LC-ωPBE-D3(BJ)/SMD//B3LYP-D4 with no outer waters predicts that the aqueous conversion of [Fe(C4H3O6)(H2O)3] (octahedral, sextet, ligand bound by 1 alcohol O and 2 carboxyl O, protonated at alcohol O) to [Fe(C4H4O6)(OH)(H2O)2] (octahedral, sextet, ligand bound by 1 alcohol OH and 2 carboxyl O, protonated at alcohol O and coordinated alcohol O) (balanced by liquid water; ligand, in any protonation state: L-tartrate) (remark: not checked against measurements) has a standard Gibbs free energy change at 25 °C of 9.7 kJ mol⁻¹. ωB97M-V/SMD//B3LYP-D4 with 12 explicit outer waters and a learned potential's vibrations gives the aqueous conversion of [Zr(C3H3O4)(OH)(H2O)5]²⁺ (dodecahedral, singlet, ligand bound by 2 carboxyl O, protonated at carboxyl O) to [Zr(C3H3O4)(OH)(H2O)4]²⁺ (pentagonal bipyramidal, singlet, ligand bound by 2 carboxyl O, protonated at carboxyl O) (balanced by liquid water; ligand, in any protonation state: malonate) (remark: not checked against measurements; unsure by about 10 kJ/mol) a standard Gibbs free energy change at 25 °C of 1.0 kJ mol⁻¹. PBE0-D3(BJ)/SMD//B3LYP-D4 with no outer waters predicts that the aqueous conversion of [VO(H3SiO4)(OH)2] (tetrahedral, singlet, ligand bound by 1 O, protonated at O ×3) to [VO2(H3SiO4)(H2O)3] (octahedral, singlet, ligand bound by 1 O, protonated at O ×3) (balanced by liquid water; ligand, in any protonation state: silicate) (remark: not checked against measurements) has a standard Gibbs free energy change at 25 °C of 46.5 kJ mol⁻¹. LC-ωPBE-D3(BJ)/SMD//B3LYP-D4 with no outer waters predicts that the aqueous conversion of C5H2F6O2 (singlet, closed by a hydrogen bond from an acidic OH to another of its oxygens, protonated at carbonyl O) to C5H2F6O2 (singlet, protonated at C) (ligand, in any protonation state: hexafluoroacetylacetonate) (remark: not checked against measurements) has a standard Gibbs free energy change at 25 °C of 0.3 kJ mol⁻¹. LC-ωPBE-D3(BJ)/SMD//B3LYP-D4 with no outer waters gives the aqueous conversion of [GeCl(H2O)2]⁺ (trigonal pyramidal, singlet) to [GeCl(H2O)4]⁺ (square pyramidal, singlet) (balanced by liquid water) (remark: not checked against measurements) a standard Gibbs free energy change at 25 °C of 29.0 kJ mol⁻¹. ωB97M-V/SMD//B3LYP-D4 with no outer waters predicts that the aqueous conversion of [Pb(C3H4N2)(OH)(H2O)2]⁺ (distorted seesaw, singlet, ligand bound by 1 ring N, protonated at ring N) to [Pb(C3H4N2)(OH)]⁺ (bent, singlet, ligand bound by 1 ring N, protonated at ring N) (balanced by liquid water; ligand, in any protonation state: pyrazole) (remark: not checked against measurements) has a standard Gibbs free energy change at 25 °C of 6.5 kJ mol⁻¹. ωB97M-V/SMD//B3LYP-D4 with 12 explicit outer waters and a learned potential's vibrations predicts that the aqueous conversion of [In(CH3N5)(OH)(H2O)4]²⁺ (octahedral, singlet, ligand bound by 1 ring N, protonated at ring N) to [In(CH3N5)(OH)(H2O)5]²⁺ (pentagonal bipyramidal, singlet, ligand bound by 1 ring N, protonated at ring N) (balanced by liquid water; ligand, in any protonation state: 5-aminotetrazolate) (remark: not checked against measurements; unsure by about 10 kJ/mol) has a standard Gibbs free energy change at 25 °C of 29.0 kJ mol⁻¹. PBE0-D3(BJ)/SMD//B3LYP-D4 with no outer waters gives the aqueous conversion of [SbF(OH)2(H2O)] (seesaw, singlet) to [SbF(OH)2] (trigonal pyramidal, singlet) (balanced by liquid water) (remark: not checked against measurements) a standard Gibbs free energy change at 25 °C of -8.3 kJ mol⁻¹. LC-ωPBE-D3(BJ)/SMD//B3LYP-D4 with no outer waters predicts that the aqueous conversion of [Cd(C4H4O6)(H2O)5] (capped trigonal prismatic, singlet, ligand bound by 1 alcohol OH and 1 carboxyl O, protonated at alcohol O and coordinated alcohol O) to [Cd(C4H4O6)(H2O)4] (capped octahedral, singlet, ligand bound by 2 alcohol OH and 1 carboxyl O, protonated at coordinated alcohol O ×2) (balanced by liquid water; ligand, in any protonation state: L-tartrate) (remark: not checked against measurements) has a standard Gibbs free energy change at 25 °C of -9.5 kJ mol⁻¹. ωB97M-V/SMD//B3LYP-D4 with no outer waters gives the aqueous conversion of [MnCl(OH)(H2O)4]⁺ (octahedral, quintet) to [MnCl(OH)(H2O)3]⁺ (square pyramidal, quintet) (balanced by liquid water) (remark: not checked against measurements) a standard Gibbs free energy change at 25 °C of 7.8 kJ mol⁻¹. r2SCAN-D4/SMD//B3LYP-D4 with no outer waters gives the aqueous conversion of [Ce(H2O)8]³⁺ (square antiprismatic, doublet) to [Ce(H2O)9]³⁺ (tricapped trigonal prismatic, doublet) (balanced by liquid water) (remark: not checked against measurements; Ce's f orbital was held fixed, which can move it by several kJ/mol) a standard Gibbs free energy change at 25 °C of -5.6 kJ mol⁻¹. ωB97M-V/SMD//B3LYP-D4 with no outer waters predicts that the aqueous conversion of [WO(C2O4)(OH)2(H2O)] (distorted octahedral, singlet, ligand bound by 2 carboxyl O) to [WO(C2O4)(OH)2] (square pyramidal, singlet, ligand bound by 2 carboxyl O) (balanced by liquid water; ligand, in any protonation state: oxalate) (remark: not checked against measurements) has a standard Gibbs free energy change at 25 °C of 24.8 kJ mol⁻¹. ωB97M-V/SMD//B3LYP-D4 with 12 explicit outer waters and a learned potential's vibrations predicts that the aqueous conversion of [Ni(C4H4O5)(H2O)5] (octahedral, triplet, ligand bound by 1 carboxyl O, protonated at alcohol O) to [Ni(C4H4O5)(H2O)3] (octahedral, triplet, ligand bound by 1 alcohol OH and 2 carboxyl O, protonated at coordinated alcohol O) (balanced by liquid water; ligand, in any protonation state: L-malate) (remark: not checked against measurements; unsure by about 10 kJ/mol) has a standard Gibbs free energy change at 25 °C of 6.0 kJ mol⁻¹. ωB97M-V/SMD//B3LYP-D4 with no outer waters predicts that the aqueous conversion of [Cu(CH3O3S)(H2O)3] (roughly tetrahedral, singlet, ligand bound by 1 sulfuryl O) to [Cu(CH3O3S)(H2O)] (linear, singlet, ligand bound by 1 sulfuryl O) (balanced by liquid water; ligand, in any protonation state: methanesulfonate) (remark: not checked against measurements) has a standard Gibbs free energy change at 25 °C of -10.8 kJ mol⁻¹. r2SCAN-D4/SMD//B3LYP-D4 with no outer waters predicts that the aqueous conversion of [Zn(C2H3N3)2(H2O)4]²⁺ (octahedral, singlet, ligand bound by 2 ring N, protonated at ring N ×2) to [Zn(C2H3N3)2(H2O)2]²⁺ (tetrahedral, singlet, ligand bound by 2 ring N, protonated at ring N ×2) (balanced by liquid water; ligand, in any protonation state: 1,2,4-triazole) (remark: not checked against measurements) has a standard Gibbs free energy change at 25 °C of 5.8 kJ mol⁻¹. ωB97M-V/SMD//B3LYP-D4 with 12 explicit outer waters and a learned potential's vibrations predicts that the aqueous conversion of [Bi(C3H4N2)(OH)(H2O)5]²⁺ (pentagonal bipyramidal, singlet, ligand bound by 1 ring N, protonated at ring N) to [Bi(C3H4N2)(OH)(H2O)4]²⁺ (pentagonal pyramidal, singlet, ligand bound by 1 ring N, protonated at ring N) (balanced by liquid water; ligand, in any protonation state: imidazole) (remark: not checked against measurements; unsure by about 10 kJ/mol) has a standard Gibbs free energy change at 25 °C of 1.0 kJ mol⁻¹. LC-ωPBE-D3(BJ)/SMD//B3LYP-D4 with no outer waters predicts that the aqueous conversion of [VO(C2HO4)(OH)(H2O)2]⁺ (distorted octahedral, singlet, ligand bound by 2 carboxyl O, protonated at carboxyl O) to [VO(C2HO4)(OH)(H2O)3]⁺ (octahedral, singlet, ligand bound by 1 carboxyl O, protonated at carboxyl O) (balanced by liquid water; ligand, in any protonation state: oxalate) (remark: not checked against measurements) has a standard Gibbs free energy change at 25 °C of 20.6 kJ mol⁻¹. ωB97M-V/SMD//B3LYP-D4 with no outer waters gives the aqueous conversion of [In(C2F3O2)(H2O)5]²⁺ (octahedral, singlet, ligand bound by 1 carboxyl O) to [In(C2F3O2)(H2O)6]²⁺ (pentagonal bipyramidal, singlet, ligand bound by 1 carboxyl O) (balanced by liquid water; ligand, in any protonation state: trifluoroacetate) (remark: not checked against measurements) a standard Gibbs free energy change at 25 °C of 16.1 kJ mol⁻¹. r2SCAN-D4/SMD//B3LYP-D4 with no outer waters gives the aqueous conversion of [In(NCS)(H2O)5]²⁺ (octahedral, singlet, ligand bound by 1 N) to [In(NCS)(H2O)6]²⁺ (pentagonal bipyramidal, singlet, ligand bound by 1 N) (balanced by liquid water; ligand, in any protonation state: thiocyanate) (remark: not checked against measurements) a standard Gibbs free energy change at 25 °C of 17.1 kJ mol⁻¹. LC-ωPBE-D3(BJ)/SMD//B3LYP-D4 with no outer waters predicts that the aqueous conversion of [Cu(NO2)(H2O)3] (roughly tetrahedral, singlet, ligand bound by 1 N) to [Cu(NO2)(H2O)2] (T-shaped, singlet, ligand bound by 1 N) (balanced by liquid water; ligand, in any protonation state: nitrite) (remark: not checked against measurements) has a standard Gibbs free energy change at 25 °C of -4.3 kJ mol⁻¹. PBE0-D3(BJ)/SMD//B3LYP-D4 with no outer waters predicts that the aqueous conversion of [Hf(SO4)(H2O)7]²⁺ (square antiprismatic, singlet, ligand bound by 1 sulfuryl O) to [Hf(HSO4)(OH)(H2O)6]²⁺ (square antiprismatic, singlet, ligand bound by 1 sulfuryl O, protonated at sulfuryl O) (balanced by liquid water; ligand, in any protonation state: sulfate) (remark: not checked against measurements) has a standard Gibbs free energy change at 25 °C of 12.1 kJ mol⁻¹. LC-ωPBE-D3(BJ)/SMD//B3LYP-D4 with no outer waters predicts that the aqueous conversion of [Ag(C2H3O2)(H2O)2] (distorted T-shaped, singlet, ligand bound by 1 carboxyl O) to [Ag(C2H3O2)(H2O)] (linear, singlet, ligand bound by 1 carboxyl O) (balanced by liquid water; ligand, in any protonation state: acetate) (remark: not checked against measurements) has a standard Gibbs free energy change at 25 °C of -10.4 kJ mol⁻¹. PBE0-D3(BJ)/SMD//B3LYP-D4 with no outer waters predicts that the aqueous conversion of [CoCl3(OH)(H2O)2]⁻ (octahedral, singlet) to [CoCl3(OH)]⁻ (tetrahedral, quintet) (balanced by liquid water) (remark: not checked against measurements; a closed shell was kept, though an open one is lower) has a standard Gibbs free energy change at 25 °C of -88.5 kJ mol⁻¹. r2SCAN-D4/SMD//B3LYP-D4 with no outer waters gives the aqueous conversion of [Fe(C3H7NO2)(OH)(H2O)4]²⁺ (octahedral, sextet, ligand bound by 1 carboxyl O, protonated at amine N) to [Fe(C3H7NO2)(OH)(H2O)3]²⁺ (trigonal bipyramidal, sextet, ligand bound by 1 carboxyl O, protonated at amine N) (balanced by liquid water; ligand, in any protonation state: β-alaninate) (remark: not checked against measurements) a standard Gibbs free energy change at 25 °C of 11.0 kJ mol⁻¹. ωB97M-V/SMD//B3LYP-D4 with no outer waters predicts that the aqueous conversion of [La(H3SiO4)(H2O)7]²⁺ (square antiprismatic, singlet, ligand bound by 1 O, protonated at O ×3) to [La(H3SiO4)(H2O)5]²⁺ (octahedral, singlet, ligand bound by 1 O, protonated at O ×3) (balanced by liquid water; ligand, in any protonation state: silicate) (remark: not checked against measurements) has a standard Gibbs free energy change at 25 °C of 13.9 kJ mol⁻¹. LC-ωPBE-D3(BJ)/SMD//B3LYP-D4 with no outer waters predicts that the aqueous conversion of [TiO(NH3)(H2O)4]²⁺ (octahedral, singlet) to [TiO(NH3)(H2O)5]²⁺ (pentagonal bipyramidal, singlet) (balanced by liquid water) (remark: not checked against measurements) has a standard Gibbs free energy change at 25 °C of 37.4 kJ mol⁻¹. r2SCAN-D4/SMD//B3LYP-D4 with no outer waters predicts that the aqueous conversion of [Mg(C3H2O4)(H2O)4] (octahedral, singlet, ligand bound by 2 carboxyl O) to [Mg(C3H2O4)(H2O)3] (trigonal bipyramidal, singlet, ligand bound by 2 carboxyl O) (balanced by liquid water; ligand, in any protonation state: malonate) (remark: not checked against measurements) has a standard Gibbs free energy change at 25 °C of 11.3 kJ mol⁻¹. LC-ωPBE-D3(BJ)/SMD//B3LYP-D4 with no outer waters gives the aqueous conversion of [Cu(NCS)(H2O)3] (distorted tetrahedral, singlet, ligand bound by 1 N) to [Cu(NCS)(H2O)] (linear, singlet, ligand bound by 1 N) (balanced by liquid water; ligand, in any protonation state: thiocyanate) (remark: not checked against measurements) a standard Gibbs free energy change at 25 °C of -17.7 kJ mol⁻¹. PBE0-D3(BJ)/SMD//B3LYP-D4 with no outer waters gives the aqueous conversion of [Ca(C2H6O7P2)(H2O)5] (capped trigonal prismatic, singlet, ligand bound by 2 phosphoryl O, protonated at alcohol O and phosphoryl O ×2) to [Ca(C2H6O7P2)(H2O)4] (octahedral, singlet, ligand bound by 2 phosphoryl O, protonated at alcohol O and phosphoryl O ×2) (balanced by liquid water; ligand, in any protonation state: 1-hydroxyethane-1,1-diphosphonate) (remark: not checked against measurements) a standard Gibbs free energy change at 25 °C of 11.9 kJ mol⁻¹. r2SCAN-D4/SMD//B3LYP-D4 with no outer waters gives the aqueous conversion of [In(OH)3(H2O)3] (octahedral, singlet) to [In(OH)3(H2O)] (tetrahedral, singlet) (balanced by liquid water) (remark: not checked against measurements) a standard Gibbs free energy change at 25 °C of 10.4 kJ mol⁻¹. r2SCAN-D4/SMD//B3LYP-D4 with no outer waters predicts that the aqueous conversion of [Ru(S2O3)(H2O)5]⁺ (octahedral, doublet, ligand bound by 1 S) to [Ru(S2O3)(H2O)4]⁺ (octahedral, doublet, ligand bound by 1 S and 1 sulfuryl O) (balanced by liquid water; ligand, in any protonation state: thiosulfate) (remark: not checked against measurements) has a standard Gibbs free energy change at 25 °C of 12.1 kJ mol⁻¹. LC-ωPBE-D3(BJ)/SMD//B3LYP-D4 with no outer waters gives the aqueous conversion of [ZnF2(H2O)4] (octahedral, singlet) to [ZnF2(H2O)3] (trigonal bipyramidal, singlet) (balanced by liquid water) (remark: not checked against measurements) a standard Gibbs free energy change at 25 °C of -11.7 kJ mol⁻¹.